DFT results

GGA-PBEsol predicts that Sc5 Sn1 Te5(100) (C2/m, No. 12) (film thickness 18.4 Å) has a density of states within about 0.2 eV of the Fermi level of 0.362 states/eV per atom.

r²SCAN gives Cu4 Ni4 Rh1 (I4/mmm, No. 139) a net magnetic moment of 0.3 μB/atom.

r²SCAN gives a neutral vacant Cr site (VCr) in Cr1 Ir2 Zn1 (P4/mmm, No. 123) (periodic cell with 32 atoms) a mean outward shift of the defect site's first shell of neighbours of -0.032 Å and a largest shift of a host atom of 0.074 Å.

r²SCAN gives Mo5 Ti3(010) (C2/m, No. 12) (film thickness 4.5 Å) a density of states within about 0.2 eV of the Fermi level of 1.522 states/eV per atom.

HISS+SOC gives Cu2 Ga1 In1 Se2 Te2(100) (C2, No. 5) (film thickness 11.8 Å) an electron affinity of 3.5 eV.

MACE-MPA-0 (machine-learned potential) predicts that Co1 P1 Te1(010) (Pca2_1, No. 29) (film thickness 17.4 Å) has a surface energy of 0.5 J/m2.

vdW-DF-cx predicts that Ag4Hg2Sn2SeS3Te4 (Cm) (remark: doubtful: it includes the strain energy of another functional's geometry) has an energy of mixing from Ag2HgSnSe2Te2 and Ag2HgSnS2Te2 in the Fmm2 structure of -0.650 meV/atom.

optB86b-vdW predicts that a (110)-oriented surface of tetrataenite (NiFe) (film thickness 8.7 Å) has a work function of 4.8 eV.

MS-B86bl gives Hf6 P2 Pt1(10-10) (P-62m, No. 189) (film thickness 12.7 Å) a work function of 3.7 eV.

SCAN+rVV10 gives Cd1 Mg1 O4 Zn2 (Pmm2, No. 25) a calculated widest gap near the Fermi level of 1.120 eV and a calculated gap between filled and empty levels of 1.120 eV.

r²SCAN+D3(BJ) gives a neutral Tl self-interstitial (Tl_i) in Au3 O6 Tl1 (C2/m, No. 12) (periodic cell with 30 atoms) a calculated widest gap near the Fermi level of 1.066 eV and a calculated gap between filled and empty levels of 0.000 eV.

MS0 predicts that the (101) surface of La2Pd2Sn (P4/mbm) (12.2 Å film) has a density of states within about 0.2 eV of the Fermi level of 0.603 states/eV per atom.

GGA-PBEsol gives Pt2 Sn1 Sr2(100) (C2/c, No. 15) (film thickness 9.8 Å) a surface energy of 0.9 J/m2.

GGA-PBEsol predicts that Y2Ag2Ga3 (C2/m) has an elastic Debye temperature of 303.5 K.

PET-OMat-S (machine-learned potential) predicts that Ca6 Mg2 N1(111) (Fm-3m, No. 225) (film thickness 11.8 Å) has a surface energy of 0.4 J/m2.

HSE predicts that Co1 Fe3 Ta2 (P6_3/mmc, No. 194) has a calculated band gap of 0.0 eV.